HSE06 gives ZrAuCu2 [Pmm2] (remark: doubtful: it includes the strain energy of another functional's geometry) an energy of formation of -0.2 eV/atom.
SCAN predicts that WPt4 [I4/m] (remark: doubtful: it includes the strain energy of another functional's geometry) has an energy of formation of -0.3 eV/atom.
MS1 gives NiAs-type IrSb an energy of formation of -0.2 eV/atom.
LAK gives Sr4Ir4AlSnSi2 [I4mm] an energy of formation of -0.7 eV/atom.
r2SCAN gives BaSrFeTaO6 [F-43m] (remark: not the ground state) an energy of formation of -2.9 eV/atom.
PET-OMAD-S (machine-learned potential) predicts that Sn5C3 [R3m] has an energy of formation of 0.6 eV/atom.
r2SCAN+SOC gives Ag2Pd3Zn [P4/mmm] an energy of formation of -0.3 eV/atom.
MACE-MPA-0 (machine-learned potential) predicts that NiCu3 [Pmmm] has an energy of formation of 0.0 eV/atom.